Calculated properties

ferroelectric Pca2_1 Hf0.5Zr0.5O2(001) film sandwiched between Rh(110) electrodes under short-circuit conditions, 8 cation planes thick, ordered alloy, fcc Rh strained to fit the film, abrupt single-domain model, polarization counted from cubic fluorite, polarized from bottom to top, with one O moved from the film's outermost layer into the electrode at the bottom interface, one per 79 Å², neutral cell
functional: PBEsol with a finer k-mesh on r2SCAN+rVV10 geometries
remark: the same calculation in r2SCAN+rVV10 missed its lab check; an electrode reconstructed; the defect may be spread over several sites
energy to move that O into the electrode: 2.96 eV

C54 TiSi2(001)/N-terminated TiN(111) coincidence interface containing interstitial O, one solute in every 1.38 nm², 7:19 surface cells coincident, 4.2° twist, TiN lattice strained by -3.1% and -3.6%, axes ordered from a (shortest) to c (longest)
functional: r2SCAN
remark: this method missed its lab check; an idealized interface, with no sites tried inside the TiN; may depend strongly on the coverage; the fracture surfaces are metastable; the host has moments that may be an artifact; the conductor would break within itself first
Rice-Wang change in the work of separation per solute atom (negative if embrittling) (solute on the TiN fracture surface): 3.35 eV
change in the work of separation per area (solute on the TiN fracture surface): 0.39 J/m²

SnO2 with an amorphous structure, reaction Sn-O + CH3OH → Sn-OCH3 + H-O of one molecule with one Sn-O bond, search over bonds of this kind, lowest result
functional: r2SCAN on r2SCAN+rVV10 geometries
remark: barely checked against measurements; a learned potential made the glass; probably about 0.2 eV too low, to judge by coupled cluster on molecules; the search is unsure in glasses with a metal; the molecule may have easier ways to react; the attacked bond doesn't fully break
transition-state energy (relative to the free gas and the empty glass): 1.66 eV

NbB2 (P6/mmm, #191), calcium diffusing by the vacancy mechanism, on the Nb sublattice, in a pair with one Nb vacancy
functional: r2SCAN
Bader charge of Ca (in the lowest state): 1.15 e
magnetic moment of Ca (in the lowest state): 0 μB
relaxation volume (in the lowest state): -0.2 Å³
shortest Ca-B distance (in the lowest state): 2.47 Å
shortest Ca-Nb distance (in the lowest state): 3.12 Å

the reaction SiCl2* → SiCl* + Cl* on Si-terminated Mo3Si(110) precovered with 11.8 O per nm², 1.35 nm² cell
functional: rev-vdW-DF2
remark: this method missed its lab check on clean surfaces' barriers; the layer has a lower arrangement that the search missed; the saddle has no imaginary mode on a rigid slab; the surface itself rearranges; the layer rearranges into a higher form than its reference, and a lower one may exist; any barrier to entering the layer is left out
energy of the transition state relative to the gas-phase reactant: -1.35 eV

a-Al2O3/β-Ga2O3(-201), Ga atom (bonded to 3 O at 1.88 to 2.08 Å and 1 Ga at 2.61 Å; 1.5 Å from the defect's centre; 0.7 Å into the β-Ga2O3 from the interface) at an O vacancy (charge 0; 0.8 Å into the β-Ga2O3 from the interface) in a stack
functional: PBEsol ΔSCF on HSE06 geometries
remark: atoms' shifts narrowly missed their lab check; one small model of the interface; the glass has partly ordered
core-level Ga 2p binding-energy shift (relative to the mean line inside the β-Ga2O3 without the defect): -0.55 eV
initial-state part of the Ga 2p shift (relative to the mean line inside the β-Ga2O3 without the defect): 0.14 eV
final-state (screening) part of the Ga 2p shift (relative to the mean line inside the β-Ga2O3 without the defect): -0.69 eV

vacancy-compensated Eu-doped Hf0.5Zr0.5O2 in the antipolar Pbca structure, 12.5% Eu on cation sites, 3.12% V_O on O sites, zero pressure, one Hf14Zr14Eu4O62 SQS
functional: r2SCAN+rVV10
mean Bader charge of Eu: 2.21 e
mean Bader charge of Hf: 2.72 e
mean Bader charge of Zr: 2.68 e
mean Bader charge of O: -1.36 e

reaction NiCp(NO)* + H* → Ni(NO)* + CpH* on Ni(111)
functional: r2SCAN+rVV10//rev-vdW-DF2
remark: this method puts whole depositions too far uphill; a ligand is bound by another atom than usual
reaction energy (each species adsorbed separately): 0.68 eV

the reaction SiH2OH* → SiHOH* + H* on Ru(10-11)
functional: harmonic transition-state theory on r2SCAN+rVV10//rev-vdW-DF2
remark: the same calculation in rev-vdW-DF2 missed its lab check on barriers
log10 of the forward rate constant in s⁻¹ (200 °C): 12.8
log10 of the forward rate constant in s⁻¹ (300 °C): 12.8
log10 of the forward rate constant in s⁻¹ (400 °C): 12.8
log10 of the backward rate constant in s⁻¹ (300 °C, per site at unit coverages): 9.6

non-crystalline Ta2O5 carrying 4.7 OH per nm² of surface, surface O atom (bonded to 2 Ta, and to Hf of the adsorbate; 1.9 Å below the adsorbate-free surface's top heavy atom) beside the adsorbed product of the step O-H* + O-Hf(NEtMe)3* → (O)2Hf(NEtMe)2* + HNEtMe (earlier: Hf(NEtMe)4 binds at O-H and loses NEtMe as HNEtMe), θ = 0.79 nm⁻²
functional: r2SCAN+rVV10
remark: one small patch, and a learned potential made the glass; the surface is metastable, as it has a lower form; the product may have lower forms
shortest bond length O-Ta: 1.97 Å
longest bond length O-Ta: 2.08 Å
bond length O-Hf (to the adsorbate): 2.13 Å

bare Mo(110), band of the symmetric Si-C stretch of CH3 bonded to Mo and Si (one mode per cell) at the reacting site before the step F* + SiMe3* → SiMe3F (earlier: SiMe3F dissociates at its bond to F), 1.1 nm² cell
functional: r2SCAN+rVV10
remark: such values missed their lab check in r2SCAN+rVV10
harmonic wavenumber: 592 cm-1
harmonic wavenumber with D in place of H: 554 cm-1

gas-phase dissociative electron attachment e⁻ + Te(NHMe)(NEtMe) → Te(NHMe) + NEtMe⁻
functional: B2GP-PLYP-D3(BJ)//ωB97X-D3(BJ)
remark: not checked against measurements
thermochemical threshold energy at 0 K: 1.22 eV

Hf0.5Zr0.5O2:Sc,H (P21/c monoclinic) with 6.25% cation-site Sc and 3.12% anion-site H, zero pressure, one Hf15Zr15Sc2O62H2 SQS
functional: r2SCAN+rVV10
mean Bader charge of Sc: 2.11 e
mean Bader charge of Hf: 2.72 e
mean Bader charge of Zr: 2.68 e
mean Bader charge of O: -1.35 e
mean Bader charge of H: -0.63 e

gas-phase reaction W(OH)2Cl3 + H2O → W(OH)3Cl2 + HCl
functional: ωB97X-D3(BJ)
reaction entropy at 298 K and 1 bar: -6.8 J/(mol K)
zero-point contribution to the reaction enthalpy: -5.2 kJ/mol

Ge-Si oxidation reaction of Ge(OH)2F-SiH3 (a molecular model of SiGe) with aqueous peroxyacetic acid, 1 M etchant, +3 explicit H2O, multi-step oxidation
functional: r2SCAN-D4/SMD//B3LYP-D4
remark: this method missed its lab check
Gibbs energy of the first intermediate relative to the separated reactants (adduct, 25 °C): 26.0 kJ/mol
Gibbs energy of the second transition state relative to the separated reactants (Si-O forms and Ge-O breaks, 25 °C): 53.4 kJ/mol
Gibbs energy of the second intermediate relative to the separated reactants (with the bond whole, 25 °C): 43.9 kJ/mol
Gibbs energy of the third transition state relative to the separated reactants (Ge-O forms, Ge-Si breaks, O-O breaks and H transfer, 25 °C): 43.8 kJ/mol

polar o-ZrO2 co-doped on the cation sublattice with Sc (6.25%) and V (6.25%), 0 GPa, one Zr28Sc2V2O64 quasirandom supercell, spatially uniform +P to −P switching, tetragonal pathway
functional: r2SCAN+rVV10
mean travel of the anions relative to the cations: 0.458 Å
effective charge of an anion over its travel: -1.93 e

amorphous Ga-Zn oxide (Ga:Zn = 1:2), Zn atom (bonded to 4 O; 3.89 Å from the defect) at an O vacancy (charge 0; the missing O was bonded to 1 Ga and 3 Zn; nearest metals Zn at 1.4 Å, Ga at 1.7 Å, Zn at 2.5 Å, Zn at 2.7 Å and Zn at 2.8 Å)
functional: LAK on r2SCAN geometries
remark: such values missed their lab check; a learned potential made the glass
quadrupole coupling C_Q of ⁶⁷Zn: -19.7 MHz

vapor-phase conversion of WOF4 and GeH4 into WH(O)F3 and GeH3F by exchange of ligands
functional: transition-state theory with Eckart tunneling on CCSD(T)//ωB97X-D3(BJ)
remark: not checked against measurements; its basis overbinds saddles with such heavy atoms, so the barrier is probably too low
log10 of the rate constant in cm³ molecule⁻¹ s⁻¹ (100 °C, high-pressure limit): -28.4
log10 of the rate constant in cm³ molecule⁻¹ s⁻¹ (200 °C, high-pressure limit): -25.2
log10 of the rate constant in cm³ molecule⁻¹ s⁻¹ (300 °C, high-pressure limit): -23.1
log10 of the rate constant in cm³ molecule⁻¹ s⁻¹ (400 °C, high-pressure limit): -21.5

initially bare Si(100), with buckled dimers (p(2×2)), then modified (added HCl: 3.4 per nm²), recoil ejection of H from the surface, kick along the outward normal to the H atom, which has 1 H-Si bond to the surface and lies 0.52 Å below the highest atom, 1.18 nm² cell at 0 K, one trajectory after a recoil of 3.722 eV
functional: r2SCAN molecular dynamics
gain in potential energy (at 2.13 fs): 1.11 eV
gain in potential energy (at 4.94 fs): 2.51 eV
gain in potential energy (at 9.17 fs): 3.14 eV
gain in potential energy (at 15.22 fs): 3.39 eV

bare Ta(110), S atom (bonded to H and C, and to 2 Ta of the surface) of intact adsorbed EtSH, coverage 0.81 per nm²
functional: r2SCAN on r2SCAN+rVV10 geometries
remark: at best metastable, as a reacted form is lower
Bader charge of S (ground state): -0.35 e
Bader charge of S (with the core hole, counting its charge): -0.48 e
adsorbate's gain of Bader electrons with the core hole (which overstates the charge transfer): 0.74

hydroxyl-terminated monoclinic HfO2(-111) with 2.3 terminal and 2.3 bridged OH per nm², band of the C-H stretch of CH bonded to two C and Hf (10 modes per cell) at the reacting site after the step O-H* + HfCp2Cl2 → O-Hf(C5H5)2Cl* + HCl, 1.3 nm² per periodic cell
functional: r2SCAN+rVV10
remark: the product may have lower forms
mean length of the stretching bonds: 1.082 Å
Cartesian force constant between the bond's two atoms (along the bond): 33.5 eV/Å²

NbN (P-6m2), Ir on N's site, rich limits set by the pure elements or spontaneous vacancies, ignoring other compounds
functional: PBEsol on r2SCAN geometries
remark: not checked against measurements
solution energy (Nb-rich, Ir from bulk Ir): 7.06 eV
solution energy (N-rich, Ir from bulk Ir): 9.72 eV

[TaO(C2H4NO2)(OH)3]− in water, distorted octahedral, singlet, ligand bound by 1 O on N and 1 carbonyl O, protonated at amide N; ligand, in any protonation state: acetohydroxamate
functional: ωB97M-V/SMD//B3LYP-D4 with no outer waters
intrinsic atomic orbital charge on Ta: 1.86 e
intrinsic atomic orbital charge on the acetohydroxamate ligand: -0.45 e
mean intrinsic atomic orbital charge per hydroxide ligand: -0.51 e
intrinsic atomic orbital charge on the oxo ligand: -0.87 e
intrinsic atomic orbital charge on the most positive H: 0.391 e

amorphous indium-zinc oxide (1:1 In:Zn), O atom (bonded to 3 In and 1 Zn; 2.92 Å from the defect) at an O vacancy holding one H (charge +1; as H on metal; the missing O was bonded to 2 In and 2 Zn; nearest metals Zn at 1.9 Å, In at 2.1 Å, In at 2.2 Å, Zn at 2.3 Å and Zn at 3.0 Å)
functional: r2SCAN
remark: not checked against measurements; a learned potential made the glass; without the cell's charged background, about 0.2 eV higher per unit of positive charge; with the core hole its sign may differ
initial-state O 1s binding-energy shift (relative to its element's mean in the defect-free film): -0.19 eV
initial-state O 1s binding-energy shift (relative to the same atom without the defect): 0.15 eV